formula & symmetry & system & functional & remark & result & experiment \\
\hline
InAlP2 & I-42d & (110) surface, 4.0 Å film & r²SCAN & - & calculated direct band gap 2.504 eV & Al0.5In0.5P (alloy, F-43m): smallest direct gap 2.61 eV (film, 6e+17 carriers per cm³, p-type cladding layer in laser structure, photoreflectance) \\
Ge2Sb2Se5 & P-3m1 & sheet, 2 layers & HSE06@PBE & - & calculated direct band gap 0.547 eV & - \\
GaYI4 & No. 12 & - & TASK & - & calculated direct band gap 2.156 eV & - \\
ordered W0.5Mo0.5S0.5Te1.5 & No. 11 & 2D sheet, 1-layer-thick film & HSEsol & - & calculated direct band gap 1.603 eV & - \\
Li6NCl3 & P-3m1 & (11-20) surface, 3.6 Å film & HSE12 & - & calculated direct band gap 2.544 eV & - \\
BaCF & C2/m & (010) surface, 4.3 Å film & HISS & - & calculated direct band gap 4.782 eV & - \\
MgCN2 & No. 166 & (11-20) slab, 9.8 Å thick film & r²SCAN & - & calculated direct band gap 4.206 eV & - \\
ZnTe & No. 59 & (100) slab, 8.6 Å thick film & HSEsol & - & calculated direct band gap 2.602 eV & bulk ZnTe (F-43m): band gap 2.3 eV (300 K) \\
orthorhombic BiF3 & - & (100) slab, 9.8 Å thick film & r²SCAN & - & calculated direct band gap 4.977 eV & - \\
SnGe4C & No. 8 & (010) slab, 7.6 Å thick film & EV93 & - & calculated direct band gap 0.443 eV & - \\
SnSr2S3 & No. 15 & (001) slab, 11.9 Å thick film & GGA-PBEsol & - & calculated direct band gap 1.861 eV & - \\
CsIF & I4/mmm & (101) surface, 8.5 Å film & HISS & - & calculated direct band gap 3.364 eV & - \\
AcHO2 & P21 & (100) surface, 17.0 Å film & HSE & - & calculated direct band gap 4.593 eV & - \\
Ag2SrS2 & No. 164 & (0001) slab, 20.7 Å thick film & HISS+SOC & - & calculated direct band gap 2.203 eV & - \\
Pb3SeTe2 & No. 15 & (010) slab, 13.4 Å thick film & HISS & - & calculated direct band gap 1.571 eV & - \\
HfBa2S2Se2 & No. 139 & - & sX-LDA & - & calculated direct band gap 0.991 eV & - \\
ordered Mg0.2Cd0.4Hg0.4S & No. 44 & (100) slab, 6.2 Å thick film & GGA-PBEsol & - & calculated direct band gap 1.108 eV & - \\
Hg2CdS3 & No. 9 & (010) slab, 6.2 Å thick film & HSE & - & calculated direct band gap 1.935 eV & - \\
ordered In0.8Ga0.2P0.2Sb0.8 & No. 8 & (010) slab, 8.9 Å thick film & BEEF-vdW & - & calculated direct band gap 0.867 eV & - \\
CuNaBrI & No. 156 & (11-20) slab, 6.5 Å thick film & r²SCAN & - & calculated direct band gap 2.732 eV & - \\
Li2TeI6 & No. 148 & 2D sheet, 1-layer-thick film & HSE12s & - & calculated direct band gap 2.838 eV; harmonic mean of the directional hole effective masses 1.445 m_e & - \\
K3Cl2I & No. 164 & (11-20) slab, 4.6 Å thick film & N12-SX & - & calculated direct band gap 4.709 eV & - \\
Ga2SSe2 & No. 8 & (010) slab, 9.4 Å thick film & HSE12s & - & calculated direct band gap 2.882 eV & - \\
ZnNa2PH & No. 11 & (100) slab, 12.0 Å thick film & r²SCAN+rVV10 & - & calculated direct band gap 1.292 eV & - \\
HgP2 & No. 33 & (100) slab, 4.9 Å thick film & r²SCAN & - & calculated direct band gap 1.629 eV & - \\
Bi2Te2Se & No. 11 & (010) slab, 10.8 Å thick film & HSE & doubtful: the cell's symmetry or starting geometry may have kept it from a lower structure & calculated direct band gap 0.754 eV & Bi2Te2Se (R-3m): band gap 0.3 eV (n-type) \\
TlK2PO4 & No. 44 & - & LDA & - & calculated direct band gap 3.566 eV & - \\
In2B2PAs3 & No. 8 & (010) slab, 3.7 Å thick film & HSE & - & calculated direct band gap 1.885 eV & - \\
BiSrCsBr6 & No. 149 & (11-20) slab, 7.6 Å thick film & HSE & - & calculated direct band gap 4.396 eV & - \\
CeH2P2O6 & No. 164 & - & HSE06+D3 & - & calculated direct band gap 3.433 eV & - \\
In2S3 & No. 55 & - & HSE06+D3(BJ) & - & calculated direct band gap 2.132 eV; harmonic mean of the directional hole effective masses 0.788 m_e & In2S3 (β, tetragonal, spinel type, I41/amd): smallest direct gap 2.03 eV \\
ordered InP0.75As0.25 & No. 156 & (11-20) slab, 6.3 Å thick film & HSE & - & calculated direct band gap 1.903 eV & - \\